Calculated properties

| Formula | Space group | Functional | Result |
|---|---|---|---|
| Cu3PdSr4 | Pmm2 | r2SCAN | EFG tensor eigenvalue Vzz for Pd 5.75 ×10²¹ V/m²; asymmetry parameter of the electric field gradient at Pd 0.55; magnitude of e²qQ/h at the Pd site 91.8 MHz; highest NQR transition frequency for Pd 26.2 MHz |
| In2La8Pt | C2/m | r2SCAN | EFG tensor eigenvalue Vzz for In -6.32 ×10²¹ V/m²; asymmetry parameter of the electric field gradient at In 0.79; magnitude of e²qQ/h at the In site 118 MHz; highest NQR transition frequency for In 18.6 MHz |
| Cu4La2Zn5 | Fmmm | r2SCAN | EFG tensor eigenvalue Vzz for La 6.48 ×10²¹ V/m²; asymmetry parameter of the electric field gradient at La 0.04; magnitude of e²qQ/h at the La site 32.3 MHz; highest NQR transition frequency for La 6.92 MHz; EFG tensor eigenvalue Vzz for Cu -2.85 ×10²¹ V/m²; asymmetry parameter of the electric field gradient at Cu 0.66 |
| BiCuOSe | P4/nmm | r2SCAN | EFG tensor eigenvalue Vzz for Se 2.77 ×10²¹ V/m²; asymmetry parameter of the electric field gradient at Se 0.00 |
| CsGaSe3Sr | Cmcm | r²SCAN+rVV10 | EFG tensor eigenvalue Vzz for Cs 3.22 ×10²¹ V/m²; asymmetry parameter of the electric field gradient at Cs 0.96; magnitude of e²qQ/h at the Cs site 0.267 MHz; highest NQR transition frequency for Cs 0.052 MHz; EFG tensor eigenvalue Vzz for Sr 3.16 ×10²¹ V/m²; asymmetry parameter of the electric field gradient at Sr 0.79 |
| NaAgSnBr6 | P312 | r²SCAN+rVV10 | EFG tensor eigenvalue Vzz for Sn 0.00 ×10²¹ V/m²; EFG tensor eigenvalue Vzz for Br 37.6 ×10²¹ V/m²; asymmetry parameter of the electric field gradient at Br 0.45; magnitude of e²qQ/h at the Br site 280 MHz; highest NQR transition frequency for Br 145 MHz |
| Eu2Li6P5 | I4/mmm | r2SCAN | EFG tensor eigenvalue Vzz for Eu 6.72 ×10²¹ V/m²; asymmetry parameter of the electric field gradient at Eu 0.00; magnitude of e²qQ/h at the Eu site 147 MHz; highest NQR transition frequency for Eu 44.0 MHz |
| Ca4Rh2CuZn | P-6m2 | r²SCAN+rVV10 | EFG tensor eigenvalue Vzz for Cu 1.71 ×10²¹ V/m²; asymmetry parameter of the electric field gradient at Cu 0.00; magnitude of e²qQ/h at the Cu site 9.08 MHz; highest NQR transition frequency for Cu 4.54 MHz; EFG tensor eigenvalue Vzz for Zn 7.69 ×10²¹ V/m²; asymmetry parameter of the electric field gradient at Zn 0.00 |
| CrF5Sr | P2_12_12_1 | r²SCAN+U | EFG tensor eigenvalue Vzz for Sr 2.13 ×10²¹ V/m²; asymmetry parameter of the electric field gradient at Sr 0.62; magnitude of e²qQ/h at the Sr site 15.7 MHz; highest NQR transition frequency for Sr 2.53 MHz; EFG tensor eigenvalue Vzz for Cr -2.96 ×10²¹ V/m²; asymmetry parameter of the electric field gradient at Cr 0.06 |
| AgNbS4Ta | P3m1 | r²SCAN+rVV10 | EFG tensor eigenvalue Vzz for Nb -1.31 ×10²¹ V/m²; asymmetry parameter of the electric field gradient at Nb 0.00; magnitude of e²qQ/h at the Nb site 10.1 MHz; highest NQR transition frequency for Nb 1.69 MHz |
| Pt4Sn12Sr | Im-3 | r2SCAN | EFG tensor eigenvalue Vzz for Sr 0.00 ×10²¹ V/m²; EFG tensor eigenvalue Vzz for Sn 10.0 ×10²¹ V/m²; asymmetry parameter of the electric field gradient at Sn 0.96 |
| Al10Au5Gd2Si2 | I4/mmm | r2SCAN | EFG tensor eigenvalue Vzz for Gd 9.66 ×10²¹ V/m²; asymmetry parameter of the electric field gradient at Gd 0.00; magnitude of e²qQ/h at the Gd site 297 MHz; highest NQR transition frequency for Gd 148 MHz; EFG tensor eigenvalue Vzz for Si -2.15 ×10²¹ V/m²; asymmetry parameter of the electric field gradient at Si 0.00 |
| O2Zr | Pbca | r2SCAN | EFG tensor eigenvalue Vzz for Zr 6.07 ×10²¹ V/m²; asymmetry parameter of the electric field gradient at Zr 0.70; magnitude of e²qQ/h at the Zr site 25.8 MHz; highest NQR transition frequency for Zr 7.18 MHz |
| C8H12N6NiO2S2 | P21/c | r²SCAN+rVV10 | EFG tensor eigenvalue Vzz for Ni 2.27 ×10²¹ V/m²; asymmetry parameter of the electric field gradient at Ni 0.13; magnitude of e²qQ/h at the Ni site 8.88 MHz; highest NQR transition frequency for Ni 4.45 MHz; EFG tensor eigenvalue Vzz for O 16.8 ×10²¹ V/m²; asymmetry parameter of the electric field gradient at O 0.27 |
| SrRuPF | P4/nmm | r2SCAN | EFG tensor eigenvalue Vzz for Sr -2.38 ×10²¹ V/m²; asymmetry parameter of the electric field gradient at Sr 0.00; magnitude of e²qQ/h at the Sr site 17.5 MHz; highest NQR transition frequency for Sr 2.92 MHz; EFG tensor eigenvalue Vzz for Ru 5.17 ×10²¹ V/m²; asymmetry parameter of the electric field gradient at Ru 0.00 |
| Cr3NiS6 | R-3 | r2SCAN | EFG tensor eigenvalue Vzz for Ni -1.58 ×10²¹ V/m²; asymmetry parameter of the electric field gradient at Ni 0.00; magnitude of e²qQ/h at the Ni site 6.19 MHz; highest NQR transition frequency for Ni 3.09 MHz; EFG tensor eigenvalue Vzz for S 3.69 ×10²¹ V/m²; asymmetry parameter of the electric field gradient at S 0.25 |